DFT results

Calculations on Al on In's site next to N on O's site in bixbyite In2O3 (space group Ia-3) (charge +2, spin 1/2, on the In site with 6 O at a mean 2.19 Å, about C1 symmetry, nucleus: In with 6 O at 2.13 to 2.36 Å, 3.34 Å from the atom with the most spin) with HSE06 (remark: the isotropic part lacks core polarization) yield an isotropic hyperfine coupling constant a_iso for ¹¹⁵In of 79.2 MHz and an anisotropic ¹¹⁵In hyperfine interaction constant b (A∥ = a + 2b) of 7.38 MHz.